First-principles data

When a surface Ti atom (bonded to 5 N, and to F of the adsorbate; 0.1 Å above the adsorbate-free surface's top heavy atom; one of 3 alike) beside reacted NF3 (split into N (on N and Ti) and 3 × F (on Ti)) on clean (100)-oriented TiN surface (coverage 0.86 per nm²) is calculated with r2SCAN ΔSCF on r2SCAN+rVV10 geometries (remark: its lab check passed, but had no case like this; other products may be lower), the core-level Ti 2p3/2 binding-energy shift (relative to the substrate's own line) is 0.97 eV, the initial-state part of the Ti 2p3/2 shift (relative to the substrate's own line) is 0.83 eV and the final-state (screening) part of the Ti 2p3/2 shift (relative to the substrate's own line) is 0.14 eV.

We ran harmonic transition-state theory on optB88-vdW//rev-vdW-DF2 on splitting of chemisorbed CHCHCHC into adsorbed CCHCHC and a hydrogen adatom on Si-terminated NbSi₂(101̄2) (remark: the same calculation in rev-vdW-DF2 missed its lab check on barriers) and found that its log10 of the forward rate constant in s⁻¹ (200 °C) is 5.1, its log10 of the forward rate constant in s⁻¹ (300 °C) is 6.5, its log10 of the forward rate constant in s⁻¹ (400 °C) is 7.5 and its log10 of the backward rate constant in s⁻¹ (300 °C, per site at unit coverages) is 6.7.

We ran PBE0-D3(BJ)/SMD//B3LYP-D4 on acid hydrolysis of the Si–N bond in the silicon nitride cluster model Si(NH₂)₂(OH)-NH₂ by H₃O⁺ in aqueous solution (3 further explicit waters, etchant at 1 mol/L, associative path) (remark: this method missed its lab check; ωB97M-V's Si-N barriers are far below those from measured etch rates) and found that its Gibbs energy barrier at 25 °C (largest rise from the reactants or any minimum reached first) is 33.8 kJ/mol and its log10 of the Eyring rate per bond in s⁻¹ (25 °C, 1 mol/L of etchant) is 6.9.

When gaseous HfCl4(NCMe)⁻ (doublet, anion of: (acetonitrile)tetrachlorohafnium) is calculated with ωB97X-D3(BJ), the shortest Hf-Cl distance (center to ligand) is 2.381 Å, the longest Hf-Cl distance (center to ligand) is 2.448 Å, the Hf-N distance is 2.090 Å, the smallest Cl-Hf-Cl angle is 89 degrees, the largest Cl-Hf-Cl angle is 132 degrees and the smallest Cl-Hf-N angle is 86 degrees.